First-principles data

According to harmonic transition-state theory on optB88-vdW//rev-vdW-DF2, HCO* dissociation to CO* + H* at the (110) surface of molybdenum (remark: the same calculation in rev-vdW-DF2 missed its lab check on barriers) has a log10 of the forward rate constant in s⁻¹ (200 °C) of 7.2, a log10 of the forward rate constant in s⁻¹ (300 °C) of 8.3, a log10 of the forward rate constant in s⁻¹ (400 °C) of 9.2 and a log10 of the backward rate constant in s⁻¹ (300 °C, per site at unit coverages) of 5.7. At the harmonic transition-state theory on optB88-vdW//rev-vdW-DF2 level, SiN(C(CH3)(NCH3))(CH3)_ad → Me-amd_ad + Si_ad at the ruthenium (0001) surface (Me-amd: N,N'-dimethylacetamidinate) (remark: the same calculation in rev-vdW-DF2 missed its lab check on barriers) shows a log10 of the forward rate constant in s⁻¹ (200 °C) of 11.3, a log10 of the forward rate constant in s⁻¹ (300 °C) of 11.7, a log10 of the forward rate constant in s⁻¹ (400 °C) of 12.1 and a log10 of the backward rate constant in s⁻¹ (300 °C, per site at unit coverages) of 8.4. According to harmonic transition-state theory on RPBE//rev-vdW-DF2, the dissociation of adsorbed Ir(acac)3 into adsorbed Ir(acac)2 and adsorbed acac on Ir(111) (acac: acetylacetonate) (remark: the barrier may be far too high, as the path may not begin at the reactant's lowest pose; DFT didn't follow the whole path; the reactant is unbound in this method, so this means little) has a log10 of the forward rate constant in s⁻¹ (200 °C) of 0.4, a log10 of the forward rate constant in s⁻¹ (300 °C) of 2.8 and a log10 of the forward rate constant in s⁻¹ (400 °C) of 4.5. At the harmonic transition-state theory on rev-vdW-DF2 level, the reaction MoCl5* → MoCl4* + Cl* on Si-terminated Mo3Si(110) (remark: this method missed its lab check on barriers; the saddle has no imaginary mode on a rigid slab; it probably has a faster way to split) shows a log10 of the forward rate constant in s⁻¹ (200 °C) of 10.9, a log10 of the forward rate constant in s⁻¹ (300 °C) of 11.2, a log10 of the forward rate constant in s⁻¹ (400 °C) of 11.5, a log10 of the backward rate constant in s⁻¹ (300 °C, per site at unit coverages) of 7.1 and a log10 of the reaction probability per collision from the gas (300 °C) of 0.0.